transition-state theory on r²SCAN+rVV10 run on a-SiO2 with an OH site density of 4.1 sites/nm², tetrakis(dimethylamido)zirconium adsorbed on a full inhibitor layer of acetic acid (bound by AcOH + OH* → C2H3O2* + H2O; 3.4 per nm²), in-plane cell area 1.45 nm², pressure of the gas 10 Pa (remark: not checked against measurements; one patch of a glass that a learned potential made; the slab has a lower form; with estimated vibrations) finished: log10(equilibrium coverage) of the molecularly adsorbed species at 250 °C, as a fraction of sites and with reactions neglected = -8.7